Simulation summary

InGaZnO4 with an amorphous structure, Zn atom (bonded to 5 O; to 4 O without the defect; 2.40 Å from the defect) at interstitial H (charge -1; as a hydroxyl; nearest metals Zn at 2.4 Å, Zn at 2.5 Å, In at 2.6 Å, Zn at 3.0 Å and Ga at 3.4 Å); r²SCAN (remark: not checked against measurements; a learned potential made the glass; metals trap two of the electrons, and in HSE06 such forms are almost never as stable as charge +1; without the cell's charged background, about 0.2 eV higher per unit of positive charge; with the core hole its sign may differ); initial-state Zn 1s binding-energy shift (relative to its element's mean in the defect-free film) -0.23 eV; initial-state Zn 1s binding-energy shift (relative to the same atom without the defect) -0.62 eV
amorphous In-Zn-O with In:Zn = 1:5, Zn atom (bonded to 3 O; to 4 O without the defect; 2.64 Å from the defect) at an O vacancy holding one H (charge +1; as H on metal; the missing O was bonded to 4 Zn; nearest metals Zn at 2.0 Å, Zn at 2.1 Å, Zn at 2.2 Å, Zn at 2.6 Å and Zn at 3.6 Å); r²SCAN (remark: not checked against measurements; a learned potential made the glass; includes a lasting rearrangement of the glass; without the cell's charged background, about 0.2 eV higher per unit of positive charge; with the core hole its sign may differ); initial-state Zn 1s binding-energy shift (relative to its element's mean in the defect-free film) 1.21 eV; initial-state Zn 1s binding-energy shift (relative to the same atom without the defect) 0.78 eV
amorphous In-Zn-O with In:Zn = 1:1, Zn atom (bonded to 4 O; 3.43 Å from the defect) at an O vacancy holding two H (charge +2; as one H on metal and a hydroxyl; the missing O was bonded to 4 In; nearest metals In at 2.0 Å, In at 2.1 Å, In at 2.4 Å, In at 2.6 Å and In at 3.5 Å); r²SCAN (remark: not checked against measurements; a learned potential made the glass; without the cell's charged background, about 0.2 eV higher per unit of positive charge; with the core hole its sign may differ); initial-state Zn 1s binding-energy shift (relative to its element's mean in the defect-free film) -0.10 eV; initial-state Zn 1s binding-energy shift (relative to the same atom without the defect) -0.01 eV
In-Ga-Zn oxide (amorphous, 3:1:2 metal atomic ratio), Zn atom (bonded to 5 O; to 4 O without the defect; 2.54 Å from the defect) at interstitial H (charge +1; as a hydroxyl; nearest metals Zn at 2.3 Å, Zn at 2.3 Å, Zn at 2.5 Å, In at 2.6 Å and In at 2.7 Å); r²SCAN (remark: not checked against measurements; a learned potential made the glass; without the cell's charged background, about 0.2 eV higher per unit of positive charge; with the core hole its sign may differ); initial-state Zn 1s binding-energy shift (relative to its element's mean in the defect-free film) -0.09 eV; initial-state Zn 1s binding-energy shift (relative to the same atom without the defect) 0.01 eV
In-Ga-Zn oxide (amorphous, 4:2:3 metal atomic ratio), Zn atom (bonded to 4 O; 3.55 Å from the defect) at interstitial H (charge -1; as H on metal; nearest metals In at 1.9 Å, Ga at 2.0 Å, Ga at 2.1 Å, Ga at 2.8 Å and Zn at 3.4 Å); r²SCAN (remark: not checked against measurements; a learned potential made the glass; usually not the lowest form at this charge; without the cell's charged background, about 0.2 eV higher per unit of positive charge; with the core hole its sign may differ); initial-state Zn 1s binding-energy shift (relative to its element's mean in the defect-free film) -0.04 eV; initial-state Zn 1s binding-energy shift (relative to the same atom without the defect) -0.07 eV
amorphous In-Ga-Zn oxide (In:Ga:Zn = 1:1:4), Zn atom (bonded to 4 O; 3.43 Å from the defect) at an O vacancy holding one H (charge +1; as H on metal; the missing O was bonded to 1 Ga and 2 Zn; nearest metals Ga at 1.7 Å, Zn at 1.9 Å, Zn at 2.9 Å, Ga at 3.4 Å and Zn at 3.4 Å); r²SCAN (remark: not checked against measurements; a learned potential made the glass; without the cell's charged background, about 0.2 eV higher per unit of positive charge; with the core hole its sign may differ); initial-state Zn 1s binding-energy shift (relative to its element's mean in the defect-free film) -0.05 eV; initial-state Zn 1s binding-energy shift (relative to the same atom without the defect) 0.05 eV
amorphous In-Zn-O with In:Zn = 1:3, Zn atom (bonded to 3 O and 1 H; to 4 O without the defect; 1.81 Å from the defect) at an O vacancy holding two H (charge +2; as one H on metal and a hydroxyl; the missing O was bonded to 1 In and 3 Zn; nearest metals Zn at 2.0 Å, Zn at 2.3 Å, Zn at 2.4 Å, In at 2.4 Å and Zn at 3.2 Å); r²SCAN (remark: not checked against measurements; a learned potential made the glass; without the cell's charged background, about 0.2 eV higher per unit of positive charge; with the core hole its sign may differ); initial-state Zn 1s binding-energy shift (relative to its element's mean in the defect-free film) 0.73 eV; initial-state Zn 1s binding-energy shift (relative to the same atom without the defect) 0.89 eV
amorphous In-Ga-Zn oxide (In:Ga:Zn = 5:1:3), Zn atom (neighbours O at 1.94, 1.94, 1.96 and 2.04 Å; nearest metal Zn at 2.97 Å), defect-free, quenched sample 2; r²SCAN (remark: not checked against measurements; a learned potential made the glass); initial-state Zn 1s binding-energy shift (relative to its element's mean in the defect-free film) -0.13 eV
In-Ga-Zn oxide (amorphous, 1:3:2 metal atomic ratio), Zn atom (bonded to 5 O; to 4 O without the defect; 3.98 Å from the defect) at an O vacancy (charge +2; the missing O was bonded to 2 In and 1 Zn; nearest metals In at 2.2 Å, In at 2.5 Å, Zn at 2.7 Å, Ga at 3.4 Å and Ga at 3.5 Å); r²SCAN (remark: not checked against measurements; a learned potential made the glass; includes a lasting rearrangement of the glass; without the cell's charged background, about 0.2 eV higher per unit of positive charge; with the core hole its sign may differ); initial-state Zn 1s binding-energy shift (relative to its element's mean in the defect-free film) -0.02 eV; initial-state Zn 1s binding-energy shift (relative to the same atom without the defect) 0.08 eV
In-Ga-Zn oxide (amorphous, 1:1:2 metal atomic ratio), Zn atom (bonded to 4 O; 2.56 Å from the defect) at an O vacancy holding two H (charge +2; as one H on metal and a hydroxyl; the missing O was bonded to 1 In, 1 Ga and 2 Zn; nearest metals In at 2.0 Å, Zn at 2.2 Å, Zn at 2.4 Å, Ga at 2.6 Å and Zn at 3.5 Å); r²SCAN (remark: not checked against measurements; a learned potential made the glass; includes a lasting rearrangement of the glass; without the cell's charged background, about 0.2 eV higher per unit of positive charge; with the core hole its sign may differ); initial-state Zn 1s binding-energy shift (relative to its element's mean in the defect-free film) 0.38 eV; initial-state Zn 1s binding-energy shift (relative to the same atom without the defect) 0.37 eV
amorphous In-Ga-Zn oxide (In:Ga:Zn = 1:3:6), Zn atom (bonded to 3 O; to 4 O without the defect; 2.92 Å from the defect) at an O vacancy (charge +2; the missing O was bonded to 1 Ga and 3 Zn; nearest metals Ga at 2.1 Å, Zn at 2.4 Å, Zn at 2.4 Å, Zn at 2.6 Å and Zn at 2.9 Å); r²SCAN (remark: not checked against measurements; a learned potential made the glass; includes a lasting rearrangement of the glass; without the cell's charged background, about 0.2 eV higher per unit of positive charge; with the core hole its sign may differ); initial-state Zn 1s binding-energy shift (relative to its element's mean in the defect-free film) 0.71 eV; initial-state Zn 1s binding-energy shift (relative to the same atom without the defect) 0.58 eV
amorphous Ga-Zn oxide (Ga:Zn = 1:5), Zn atom (bonded to 4 O; 2.56 Å from the defect) at interstitial H (charge +1; as a hydroxyl; nearest metals Zn at 2.4 Å, Zn at 2.4 Å, Zn at 2.6 Å, Zn at 2.8 Å and Zn at 2.8 Å); r²SCAN (remark: not checked against measurements; a learned potential made the glass; includes a lasting rearrangement of the glass; without the cell's charged background, about 0.2 eV higher per unit of positive charge; with the core hole its sign may differ); initial-state Zn 1s binding-energy shift (relative to its element's mean in the defect-free film) -0.05 eV; initial-state Zn 1s binding-energy shift (relative to the same atom without the defect) 0.18 eV